DFT results

Within hybrid DFT (HSE06), the hexagonal Mg₄IrPtAl₂ (112̄0) surface [P6̄m2] (slab thickness = 8.6 Å) (remark: doubtful: it includes the strain energy of another functional's geometry) is found to have a surface formation energy of 1.4 J/m2.

orthorhombic Ti₂VO₆ [Pnnm] was studied in DFT (PBEsol), where its lowest optical phonon frequency at Γ (imaginary shown as negative) equals 72.85 cm^-1.

Within hybrid DFT (HSE06), monoclinic GaSiGe₂C₃N [Pm] is found to have a vt (polycrystal) of 5.430 km s⁻¹ and a Debye temperature (elastic) of 793.9 K.

Within r2SCAN+D3(BJ), the neutral V_S defect (next to 2 Hf and 1 Ti) in monoclinic HfTiS₄ [P2₁/m] (36-atom simulation cell) is found to have a net spin magnetization integrated over the cell of 2 μB and a maximum site-projected spin moment of 0.343 μB.

Within hybrid DFT (HSE06), cubic AlB₃N₄ [P4̄3m] is found to have a lattice parameter a of 3.809 Å.

rhombohedral HfZr₃V₃N₇ [R3m] was studied in DFT (PBEsol), where its D(E) averaged from about 0.4 eV below to about 0.4 eV above EF equals 0.590 states/eV per atom, its VRH shear modulus G equals 136.2 GPa, its E_VRH equals 350.6 GPa, its c11 equals 407.7 GPa, its c12 equals 163.6 GPa and its c13 equals 224.2 GPa.

The Cd_Cu defect in tetragonal Mg₂CuInS₄ [I4̄2m] (sublattice concentration 1/4) was studied in DFT (r2SCAN), where its lattice parameter a equals 5.685 Å, its lattice constant c equals 11.22 Å, its mean distance between the dopant and its 4 nearest neighbours equals 2.544 Å and its lattice volume change on a per-atom basis equals 3.273 %.

rhombohedral Te₂As₂S [R3̄m] was studied in PET-OMat-S+D3(BJ) (machine-learned potential), where its formation energy from the elements equals -0.1 eV per atom.

Within HISS, the cubic MoCoGa (110) surface [F4̄3m] (slab thickness = 11.8 Å) (remark: doubtful: it includes the strain energy of another functional's geometry) is found to have a surface formation energy of 2.9 J/m2.

The Sb_Si defect (site 1 of 2) in trigonal NbTi₂Si₂C₅ [P3m1] (sublattice concentration 1/8) was studied in DFT (PBEsol), where its ΔE_sub equals 2.7 eV.

Within DFT (PBEsol), an atomically thin sheet of In₄SeS₃ (remark: doubtful) is found to have an ionisation energy of 6.2 eV.

Within DFT (r2SCAN), the Ni_Al defect (site 1 of 2) in monoclinic SrAl₄O₇ [C2/c] (sublattice concentration 1/8) is found to have a net spin magnetization integrated over the cell of 3 μB and a maximum site-projected spin moment of 1.969 μB.

Within DFT (r2SCAN), CaLaCd2 [Fm-3m] is found to have a D(E) averaged from about 0.4 eV below to about 0.4 eV above EF of 0.632 states/eV per atom.

Within hybrid DFT (HSE06), the Pb_Si defect in tetragonal Hf₃Si₂ [P4/mbm] (sublattice concentration 1/12) is found to have a D(E) averaged from about 0.4 eV below to about 0.4 eV above EF of 0.503 states/eV per atom.

The Co_Zn defect (site 2 of 3) in orthorhombic Y₂AgZn₄Al₃ [C222] (sublattice concentration 1/12) was studied in hybrid DFT (HSE06), where its D(E) averaged from about 0.4 eV below to about 0.4 eV above EF equals 0.384 states/eV per atom.

the trigonal CdZn₂STe₂ (112̄0) surface [P3m1] (slab thickness = 8.5 Å) was studied in HSE12 (remark: doubtful: it includes the strain energy of another functional's geometry), where its surface formation energy equals 0.3 J/m2.

Within hybrid DFT (HSE06), the As_S defect (next to 1 Mn and 2 Ti) in monoclinic TiMnS₄ [P2/m] (sublattice concentration 1/24) is found to have a net spin magnetization integrated over the cell of 17.02 μB and a maximum site-projected spin moment of 3.390 μB.

the B20 PdAl (110) surface (slab thickness = 6.9 Å) was studied in optB88-vdW, where its E_vac − EF equals 4.6 eV.

Within hybrid DFT (HSE06), the neutral V_Ga defect (6-fold site) in rhombohedral Sr₃Ni₃Ga₄ [R3m] (30-atom simulation cell) (remark: doubtful: the average over energy may be far from the value at the Fermi level itself, and can even change the other way) is found to have a D(E) averaged from about 0.4 eV below to about 0.4 eV above EF of 0.384 states/eV per atom.

W substituting for Ta (site 2 of 2) in TaSi2C3 [Cm] (1 in 6) was studied in OFR2 (remark: doubtful: it includes the strain energy of another functional's geometry), where its ΔE_sub equals 1.0 eV.

The P_O defect (next to 2 Pb) in orthorhombic K₂PbO₃ [Cmc2₁] (sublattice concentration 1/18) was studied in DFT (PBEsol), where its computed E_LUMO − E_HOMO equals 0.417 eV.

Within DFT (PBEsol), SrLa2 [I4/mmm] is found to have a lowest optical phonon frequency at Γ (imaginary shown as negative) of 63.25 cm^-1.

Within MACE-MPA-0 (machine-learned potential), the bialkali antimonide CsK₂Sb (110) surface (slab thickness = 12.1 Å) is found to have a surface formation energy of 0.2 J/m2.

Within hybrid DFT (HSE06), the monoclinic NbPt₂Pd₆ (001) surface [C2/m] (slab thickness = 11.8 Å) (remark: doubtful: it includes the strain energy of another functional's geometry) is found to have a surface formation energy of 1.5 J/m2.